First-principles data

crystal & space group & system & method & lowest zone-center optical phonon frequency (negative if imaginary) [cm-1] \\
\hline
A15 trivanadium silicide & - & - & PET-OMat-S (machine-learned potential) & 161.3 \\
Ga2PAs & Pmn21 & +2% biaxial strain in the (001) plane & MACE-MPA-0 (machine-learned potential) & 75.58 \\
orthorhombic ordered Sn0.5Ge0.5O2 & Cmmm & pressure: 7.5 GPa & SevenNet-l3i5 (machine-learned potential) & 94.14 \\
NiCuAl2 & P4/mmm & +2% biaxial strain in the (001) plane & GGA-PBE & 141.3 \\
AlB2-type NbB2 & P6/mmm & -1.2% biaxial strain in the (0001) plane & PET-OMAD-S (machine-learned potential) & 400.5 \\
CaHfAu2Sn4 & P4/mmm & - & rev-vdW-DF2 & 32.05 \\
Mg4ScNbO8 & I-4 & - & SevenNet-l3i5 (machine-learned potential) & 107.8 \\
trigonal In2GaN3 & P-3m1 & - & DFT-LDA & 109.6 \\